We ran RPBE on rescaled r2SCAN geometries on a freestanding 0.66-nm-thick (111)-oriented thin film of Rh [Fm-3m, #225] (3 atomic layers thick, top surface covered by an ordered fluorine overlayer at 8 atoms nm⁻², T = 300 K, current ∥ [1-21]) (remark: not checked against measurements) and found that its width-normalised ballistic conductance for a chemical potential shift of -0.2 eV is 13.9 G₀/nm, its width-normalised ballistic conductance for a chemical potential shift of -0.1 eV is 14.7 G₀/nm, its width-normalised ballistic conductance for a chemical potential shift of +0.1 eV is 13.2 G₀/nm and its width-normalised ballistic conductance for a chemical potential shift of +0.2 eV is 13.3 G₀/nm.
We ran RPBE on rescaled r2SCAN geometries on a freestanding 0.67-nm-thick (010)-oriented thin film of NiSi [Pnma, #62] (4-monolayer film, J ∥ [001], 300 K) (remark: not checked against measurements) and found that its conductance per unit width in the ballistic limit is 3.99 G₀/nm, its area-specific ballistic conductance G_bal/A is 0.456 ×10¹⁵ S/m², its per-area ballistic conductance ratio (G/A)/(G/A)_bulk is 0.931 and its bulk-normalized conductivity (CRTA, same τ as bulk) is 0.583.
We ran RPBE on rescaled r2SCAN geometries on a free-standing 0.64 nm thick (0001) film of Ru [P63/mmc] (3 atomic layers, with 7.9 Cl atoms/nm² adsorbed in an ordered layer on the top face, 300 K, current along [11-20]) (remark: not checked against measurements; the adsorbed atoms are so close that they probably repel and overlap) and found that its conductance per unit width in the ballistic limit is 11.7 G₀/nm, its area-specific ballistic conductance G_bal/A is 1.41 ×10¹⁵ S/m², its per-area ballistic conductance ratio (G/A)/(G/A)_bulk is 0.979, its bulk-normalized conductivity (CRTA, same τ as bulk) is 0.809 and its ballistic conductance ratio G/G_clean (same crystallographic direction) is 0.874.
We ran PBEsol on rescaled r2SCAN geometries on a freestanding 1.09-nm-thick (110)-oriented thin film of Ir [Fm-3m, #225] (8 atomic layers thick, top surface covered by an ordered chlorine overlayer at 9.5 atoms nm⁻², T = 300 K, current ∥ [1-10]) (remark: not checked against measurements; functionals differ widely on its moments; the adsorbed atoms are so close that they probably repel and overlap) and found that its width-normalised ballistic conductance for a chemical potential shift of -0.2 eV is 18.1 G₀/nm, its width-normalised ballistic conductance for a chemical potential shift of -0.1 eV is 18.3 G₀/nm, its width-normalised ballistic conductance for a chemical potential shift of +0.1 eV is 21.8 G₀/nm and its width-normalised ballistic conductance for a chemical potential shift of +0.2 eV is 21.6 G₀/nm.
We ran RPBE on rescaled r2SCAN geometries on a freestanding 2.38-nm-thick (111)-oriented thin film of Au [Fm-3m, #225] (10-monolayer film, J ∥ [1-21], 300 K) (remark: not checked against measurements) and found that its width-normalised ballistic conductance for a chemical potential shift of -0.2 eV is 24.4 G₀/nm, its width-normalised ballistic conductance for a chemical potential shift of -0.1 eV is 24.8 G₀/nm, its width-normalised ballistic conductance for a chemical potential shift of +0.1 eV is 25.7 G₀/nm and its width-normalised ballistic conductance for a chemical potential shift of +0.2 eV is 26.0 G₀/nm.
We ran PBEsol + non-self-consistent spin-orbit coupling on rescaled r2SCAN geometries on a freestanding 0.75-nm-thick (100)-oriented thin film of AlRu [Pm-3m, #221] (5-atomic-layer slab, Al termination on both surfaces, 300 K, current ∥ [010]) (remark: not checked against measurements) and found that its conductance per unit width in the ballistic limit is 4.91 G₀/nm, its area-specific ballistic conductance G_bal/A is 0.512 ×10¹⁵ S/m², its per-area ballistic conductance ratio (G/A)/(G/A)_bulk is 0.405 and its bulk-normalized conductivity (CRTA, same τ as bulk) is 0.458.
When a freestanding 1.83-nm-thick (111)-oriented thin film of TiN [Fm-3m, #225] (15-atomic-layer slab, Ti termination on both surfaces, 300 K, current ∥ [10-1]) is calculated with DFT-r2SCAN (remark: not checked against measurements; magnetic here, unlike the bulk, perhaps spuriously), the conductance per unit width in the ballistic limit is 14.6 G₀/nm, the area-specific ballistic conductance G_bal/A is 0.615 ×10¹⁵ S/m², the per-area ballistic conductance ratio (G/A)/(G/A)_bulk is 0.489, the bulk-normalized conductivity (CRTA, same τ as bulk) is 0.265 and the majority-spin ballistic conductance fraction G_maj/(G_maj + G_min) is 43 %.
When a free-standing 1.08 nm thick (0001) film of Os [P63/mmc] (5 atomic layers, 300 K, current along [11-20]) is calculated with PBEsol on rescaled r2SCAN geometries (remark: not checked against measurements), the conductance per unit width in the ballistic limit is 22.2 G₀/nm, the area-specific ballistic conductance G_bal/A is 1.60 ×10¹⁵ S/m², the per-area ballistic conductance ratio (G/A)/(G/A)_bulk is 1.34 and the bulk-normalized conductivity (CRTA, same τ as bulk) is 1.08.
When a free-standing 0.72 nm thick (100) film of Cu [Fm-3m] (4 atomic layers, with 7.8 H atoms/nm² adsorbed in an ordered layer on the top face, 300 K, current along [011]) is calculated with RPBE on rescaled r2SCAN geometries (remark: not checked against measurements), the width-normalised ballistic conductance for a chemical potential shift of -0.2 eV is 6.59 G₀/nm, the width-normalised ballistic conductance for a chemical potential shift of -0.1 eV is 5.54 G₀/nm, the width-normalised ballistic conductance for a chemical potential shift of +0.1 eV is 5.93 G₀/nm and the width-normalised ballistic conductance for a chemical potential shift of +0.2 eV is 5.85 G₀/nm.
When a freestanding 1.12-nm-thick (10-10)-oriented thin film of MoP [P-6m2, #187] (8 atomic planes, asymmetric terminations, P-terminated upper surface with an ordered array of 9.7 N adatoms per nm², 300 K, current parallel to [0001]) is calculated with PBEsol + non-self-consistent spin-orbit coupling on rescaled r2SCAN geometries (remark: not checked against measurements), the conductance per unit width in the ballistic limit is 8.76 G₀/nm, the area-specific ballistic conductance G_bal/A is 0.610 ×10¹⁵ S/m², the per-area ballistic conductance ratio (G/A)/(G/A)_bulk is 0.805, the bulk-normalized conductivity (CRTA, same τ as bulk) is 0.708 and the ballistic conductance ratio G/G_clean (same crystallographic direction) is 1.02.
We ran PBEsol on rescaled r2SCAN geometries on a freestanding 1.21-nm-thick (110)-oriented thin film of AlNi [Pm-3m, #221] (6 atomic layers thick, top surface covered by an ordered hydrogen overlayer at 8.6 atoms nm⁻², T = 300 K, current ∥ [1-10]) (remark: not checked against measurements) and found that its conductance per unit width in the ballistic limit is 11.7 G₀/nm, its area-specific ballistic conductance G_bal/A is 0.744 ×10¹⁵ S/m², its per-area ballistic conductance ratio (G/A)/(G/A)_bulk is 0.721, its bulk-normalized conductivity (CRTA, same τ as bulk) is 0.579 and its ballistic conductance ratio G/G_clean (same crystallographic direction) is 0.836.
When a freestanding 1.23-nm-thick (111)-oriented thin film of CoSi2 [Fm-3m, #225] (conduction along [10-1] at 300 K, slab of 12 atomic layers cleaved to leave Si 0.77 Å above the underlying Co plane on each face, ordered array of 8.2 H adatoms per nm² on the upper face) is calculated with DFT-r2SCAN (remark: not checked against measurements), the conductance per unit width in the ballistic limit is 11.2 G₀/nm, the area-specific ballistic conductance G_bal/A is 0.707 ×10¹⁵ S/m², the per-area ballistic conductance ratio (G/A)/(G/A)_bulk is 0.885, the bulk-normalized conductivity (CRTA, same τ as bulk) is 0.686 and the ballistic conductance ratio G/G_clean (same crystallographic direction) is 0.827.
When a freestanding 0.68-nm-thick (100)-oriented thin film of AlMo3 [Pm-3n, #223] (thickness: 5 atomic layers, termination: Al/Mo on each face, T = 300 K, J ∥ more conductive in-plane <100> axis) is calculated with PBEsol + non-self-consistent spin-orbit coupling on rescaled r2SCAN geometries (remark: not checked against measurements; functionals differ widely on its moments), the width-normalised ballistic conductance for a chemical potential shift of -0.2 eV is 8.55 G₀/nm, the width-normalised ballistic conductance for a chemical potential shift of -0.1 eV is 7.44 G₀/nm, the width-normalised ballistic conductance for a chemical potential shift of +0.1 eV is 7.68 G₀/nm and the width-normalised ballistic conductance for a chemical potential shift of +0.2 eV is 7.91 G₀/nm.
We ran RPBE on rescaled r2SCAN geometries on a freestanding 0.9-nm-thick (010)-oriented thin film of TiSi2 [Cmcm, #63] (6 atomic layers thick, terminated on each side by Si 1.99 Å above the next Ti plane before relaxation, current in the [100] direction at 300 K) (remark: not checked against measurements) and found that its conductance per unit width in the ballistic limit is 9.76 G₀/nm, its area-specific ballistic conductance G_bal/A is 0.831 ×10¹⁵ S/m², its per-area ballistic conductance ratio (G/A)/(G/A)_bulk is 2.33 and its bulk-normalized conductivity (CRTA, same τ as bulk) is 1.92.
We ran DFT-r2SCAN on a freestanding 1.04-nm-thick (100)-oriented thin film of AlRh [Pm-3m, #221] (7-atomic-layer slab, Al termination on both surfaces, 300 K, current ∥ [011]) (remark: not checked against measurements; the relaxation wasn't fully converged; magnetic here, unlike the bulk, perhaps spuriously; functionals differ widely on its moments) and found that its width-normalised ballistic conductance for a chemical potential shift of -0.2 eV is 7.09 G₀/nm, its width-normalised ballistic conductance for a chemical potential shift of -0.1 eV is 8.08 G₀/nm, its width-normalised ballistic conductance for a chemical potential shift of +0.1 eV is 9.90 G₀/nm and its width-normalised ballistic conductance for a chemical potential shift of +0.2 eV is 10.8 G₀/nm.
When a free-standing 1.2 nm thick (110) film of CoAl [Pm-3m] (6 atomic layers, 300 K, current along [1-10]) is calculated with RPBE on rescaled PBEsol geometries (remark: not checked against measurements), the conductance per unit width in the ballistic limit is 6.46 G₀/nm, the area-specific ballistic conductance G_bal/A is 0.411 ×10¹⁵ S/m², the per-area ballistic conductance ratio (G/A)/(G/A)_bulk is 0.981 and the bulk-normalized conductivity (CRTA, same τ as bulk) is 0.841.